Calculated properties

Task: estimate the HISS result for substitutional nitrogen (N_O) with additional hydrogen near the a-Al2O3/a-In3GaZn2O8 heterointerface (0.1 angstroms inside the In3GaZn2O8 (amorphous) from interface 1) (remark: one site in one model; a metastable level in HSE06; the passivant doesn't stay bonded at the defect; includes a wider rearrangement of the stack; the same calculation in HSE06 missed its lab check).
Answer: trap energy ET − EV for the +3/+2 transition, with respect to the a-In3GaZn2O8 valence band 1.66 eV

Q: What does HSE give for an interstitial C atom (C_i) in B1 PbSe (chemical potentials referenced to the elemental phases) (remark: a lower state may be missing; not checked against measurements)?
A: The defect formation energy E^f for a mid-gap Fermi level is 5.02 eV, the equilibrium charge state for a mid-gap Fermi level is 0.00 e, the E_f(q = +4, EF = E_VBM) is 4.40 eV, the E_f(q = +2, EF = E_VBM) is 4.61 eV, the E_f(q = 0, EF = E_VBM) is 5.02 eV and the E_f(q = -2, EF = E_VBM) is 6.06 eV.

Q: What does r²SCAN+rVV10 give for a slab model of the monoclinic HfO2 (-111) surface (P21/c, free-standing, 6 cation layers) (unpassivated, 44 Å² surface cell containing 2 Y_Hf and 1 oxygen vacancy, dopants mid-slab) (remark: not checked against measurements)?
A: The layer-resolved mean bond-vector change on doping, cation layer 1 from either surface, face-averaged is 0.08 Å, the layer-resolved mean bond-vector change on doping, cation layer 2 from either surface, face-averaged is 0.12 Å and the layer-resolved mean bond-vector change on doping, cation layer 3 from either surface, face-averaged is 0.27 Å.

Q: What does rev-vdW-DF2 give for the reaction 2 ScSi(s) + Si2Cl6(g) → 2 ScCl3(s) + 4 Si(s) (remark: not checked against measurements)?
A: The ΔE_elec of reaction is -5.71 eV, the ΔG_rxn (200 °C, each gas at 1 bar) is -4.66 eV, the ΔG_rxn (300 °C, each gas at 1 bar) is -4.45 eV and the ΔG_rxn (400 °C, each gas at 1 bar) is -4.25 eV.

Task: estimate the r²SCAN+rVV10 result for Be-Sn co-doped wurtzite AlN with 16.7% Be and 16.7% Sn on the cation sites (unstressed, one Al32Be8Sn8N48 SQS, uniform polarity inversion across the flat-layer hexagonal state) (remark: this method missed its lab check; real films switch at far lower fields).
Answer: intrinsic Ec from the steepest slope of the path (forward) 28.6 MV/cm and backward-switching intrinsic Ec, from the steepest gradient of the energy–polarization path 27.8 MV/cm

Task: estimate the r²SCAN result for a Ga atom (bonded to 6 O; 2.73 Å from the defect) at interstitial H (charge +1; as a hydroxyl; nearest metals Ga at 2.3 Å, Ga at 2.3 Å, Zn at 2.4 Å, Ga at 2.7 Å and Zn at 3.0 Å) in amorphous Ga-Zn oxide (Ga:Zn = 1:1) (remark: such values missed their lab check; a learned potential made the glass; includes a lasting rearrangement of the glass).
Answer: C_Q(⁷¹Ga) 10.0 MHz and η (EFG) 0.32

Task: estimate the DD-PBE0 + transition-state theory with r²SCAN prefactors result for the H_i defect in amorphous In-Ga-Sn-Zn oxide (In:Ga:Sn:Zn = 2:1:1:2) (sample #4, 145 atoms) (remark: a learned potential made the glass; the activation energy is too high, to judge by measurements on In-Ga-Zn oxides).
Answer: base-10 logarithm of the defect diffusivity in cm²/s at 100 °C in the +1 charge state -18.5, base-10 logarithm of the defect diffusivity in cm²/s at 200 °C in the +1 charge state -14.9, base-10 logarithm of the defect diffusivity in cm²/s at 300 °C in the +1 charge state -12.6 and base-10 logarithm of the defect diffusivity in cm²/s at 400 °C in the +1 charge state -10.9

Q: What does harmonic transition-state theory on rev-vdW-DF2 give for SiBrI3(ads) → SiBrI2(ads) + I(ads) on clean Si-terminated ZrSi2(021), axes c < a < b (remark: this method missed its lab check on barriers; no saddle, as the path falls straight to the products)?
A: The log₁₀(k_−1/s⁻¹), reverse step, per site with θ = 1 for each reacting adsorbate, T = 300 °C is -2.8 and the base-10 logarithm of the reactive sticking coefficient at 300 °C is 0.0.

Q: What does CCSD(T)//ωB97X-D3(BJ) give for the formation of PtO(CH3)2(CO)2 and N2 from Pt(CH3)2(CO)2 and N2O by gas-phase O-atom transfer (remark: the same calculation in ωB97M-V missed its lab check on activation energies; a far lower saddle may exist; its basis overbinds saddles with such heavy atoms, so the barrier is probably too low)?
A: The 298 K activation enthalpy for the singlet channel measured from the separated-reactant asymptote is 201.1 kJ mol⁻¹.

Q: What does detailed balance with unit sticking on optB88-vdW//rev-vdW-DF2 give for N2 adsorbed on Al-terminated NiAl(100) (remark: the same calculation in rev-vdW-DF2 missed its lab check on binding energies)?
A: The log10 of the rate constant for desorption in s⁻¹ at 200 °C is 5.5, the log10 of the rate constant for desorption in s⁻¹ at 300 °C is 7.4 and the log10 of the rate constant for desorption in s⁻¹ at 400 °C is 8.7.

Q: What does r²SCAN+rVV10 give for the band of the Al-O stretch of OH bonded to two Al and Ru (one mode per cell) at the reacting site after the step O-H* + RuCp2 → O-Ru(C5H5)* + CpH on hydroxyl-terminated α-Al2O3(0001) (15.3 μ-OH/nm²) (1.4 nm² surface cell) (remark: the product may have lower forms; less sure, as it couples to atoms that were held)?
A: The weight of the assigned motion in the band is 79 %.

Task: estimate the r²SCAN+rVV10 on rescaled r²SCAN geometries result for O trapped at a vacancy of Nb in NbB2 [P6/mmm] (O next to 2 B) (remark: not checked against measurements; the real crystal is probably full of vacancies, unlike this ideal one).
Answer: binding energy Eb between the vacancy and the O interstitial (zero-point vibrations omitted, positive if binding is favourable) 1.29 eV and trapping energy of interstitial oxygen at the vacancy (positive if trapping is favourable, including r2SCAN zero-point energy) 1.31 eV